Simulation summary

[HSE06@PBE] HfZrO4 (Pmmn): computed lowest direct bandgap = 6.279 eV
[HSE06@PBE] Ge3SiO8 (R-3), -3% biaxial strain in the (10-10) plane: computed lowest direct bandgap = 4.050 eV
[HSEsol] InBN2 (P3m1): computed lowest direct bandgap = 1.886 eV
[HSEsol] InI, sheet, +1.6% biaxial strain in its plane: computed lowest direct bandgap = 2.580 eV